Simulation summary

At the LAK on r²SCAN geometries level, an O atom (neighbours Zn at 1.86 Å (which has 4 O), Zn at 1.86 Å (5 O), In at 2.07 Å (6 O); 2.75 Å from the defect) at interstitial H (charge -1; as H on metal; nearest metals Zn at 1.6 Å, In at 1.9 Å, In at 3.0 Å, Zn at 3.3 Å and Zn at 3.3 Å) in amorphous In-Ga-Zn-O (In:Ga:Zn = 2:2:1) (remark: such values missed their lab check; a learned potential made the glass; usually not the lowest form at this charge; includes a lasting rearrangement of the glass) shows a ¹⁷O C_Q of 4.04 MHz and a η (EFG) of 0.51.
According to r²SCAN, an O atom (bonded to 1 In, 1 Ga and 1 Zn; 3.19 Å from the defect) at an O vacancy holding one H (charge -1; as H on metal; the missing O was bonded to 3 In; nearest metals In at 1.9 Å, In at 1.9 Å, In at 2.0 Å, Zn at 2.9 Å and Ga at 3.5 Å) in amorphous InGaZnO4 quenched at 3 K/ps (remark: such values missed their lab check; a learned potential made the glass; metals trap two of the electrons, and in HSE06 such forms are almost never as stable as charge +1; includes a lasting rearrangement of the glass) has a ¹⁷O C_Q of 4.59 MHz and a η (EFG) of 0.28.